Calculated properties

ZnAg$_3$ (Pm-3m) by GGA-PBEsol => lowest optical phonon at the zone centre (negative if imaginary) 105.9 cm⁻¹
Ag$_3$PS$_4$ (Pmn2$_1$), -3.6% [010] uniaxial strain, lateral dimensions fixed by GGA-PBEsol => mean electron effective mass 0.21 m_e
BaSn (P63/mmc), on the lattice of BaBi by r²SCAN => mean Fermi velocity 2.879 10⁵ m/s
Cu$_3$MnTe$_2$Se$_2$ (Cmm2) by HSE => formation energy -0.25 eV/atom
Al$_2$CS (R-3m) by GGA-PBEsol => density of states within about 0.2 eV of the Fermi level 0.050 states/eV per atom
MoHgO$_4$ (P2/c) by B3PW91 => theoretical band gap 3.32 eV
Ni$_{10}$Mg$_2$As$_3$P (C2), +1.5% (010) biaxial strain by GGA-PBEsol => density of states within about 0.4 eV of the Fermi level 0.616 states/eV per atom, energy relative to the unstrained cell 3.494 meV/atom, mean in-plane stress, positive in tension 3.049 GPa
MnFe9CoPt (I4/mmm), I4/mmm order with 100% unlike pairs by GGA-PBEsol => volume 11.4 Å³/atom
Ti$_2$Sn$_2$S$_3$Te$_5$ (P3m1) by r²SCAN (remark: doubtful: it includes the strain energy of another functional's geometry) => formation energy -0.43 eV/atom
NiTiGe half-Heusler by DFT-LDA => volume 14.2 Å³/atom
C$_{16}$H$_{12}$N$_8$Te$_2$ (P-1) by r2SCAN+D3(BJ) (remark: doubtful) => mean electron effective mass 5.71 m_e
Mg$_2$Pb$_3$Se$_2$Te$_3$ (R3m) by PET-OMat-S (machine-learned potential) => shear modulus (Hill average) 22.29 GPa, Young's modulus (Hill average) 57.16 GPa, elastic constant C11 69.45 GPa, elastic constant C12 28.25 GPa, elastic constant C13 32.51 GPa, elastic constant C33 69.05 GPa